compound	space group	functional	remark	total magnetic moment per atom [μB/atom]
Cu₆PtCo	P6̄m2	DFT (PBE)	-	0.19
Mn4P	Pm-3m	r2SCAN meta-GGA	not the ground state	2.96